We ran r2SCAN meta-GGA on cubic LaB6 [Pm-3m, cubic] and found that its net spin moment is 0.00 μB per atom. We ran r2SCAN meta-GGA on the (010) surface of triclinic Rb2Pb4O7 [P-1, triclinic] and found that its IP is 4.68 eV. We ran HSE06 hybrid DFT on trigonal Cs2PtF6 [P-3m1, trigonal] and found that its calculated energy gap is 4.96 eV. When trigonal Ti2SnO6 [P-31m, trigonal] (gap: G0W0, wavelength: 800, thickness: 500) is calculated with r²SCAN+rVV10 with independent particles and G0W0's gap, the variation of the optical absorption onset with polarisation is 0.01 eV, the linear absorption coefficient at a wavelength of 800 nm is 0.00 per μm, the photovoltaic efficiency limit for an absorber thickness of 500 nm is 0.0 %, the high-frequency dielectric constant ε∞ in the independent-particle approximation is 5.05 and the V-number is 22.5.